Calculated properties

We ran r2SCAN on r2SCAN+rVV10 geometries on a surface Cu atom (bonded to H and 9 Cu, and to Si of the adsorbate; 0.1 Å above the adsorbate-free surface's top heavy atom; one of 4 alike) beside intact adsorbed trisilylamine on bare Cu(111) (coverage 1.14 per nm²) and found that its ground-state Bader charge of Cu is 0.00 e, its q_Bader(Cu) with the core hole (hole charge included) is 0.51 e and its spread of initial-state Cu 2p3/2 binding-energy shifts over like sites (maximum minus minimum) is 0.08 eV.